Simulation summary

A surface Ta atom (bonded to 5 O, and to O of the adsorbate; 3.7 Å below the adsorbate-free surface's top heavy atom) beside intact adsorbed acetic acid on amorphous Ta2O5 surface with OH at an areal density of 4.7 nm⁻² (coverage 0.79 per nm²) was studied in r2SCAN+rVV10 (remark: one small patch, and a learned potential made the glass; the surface is metastable, as it has a lower form; at best metastable, as a reacted form is lower), where its shortest bond length Ta-O equals 1.87 Å, its longest bond length Ta-O equals 2.02 Å and its bond length Ta-O (to the adsorbate) equals 2.27 Å.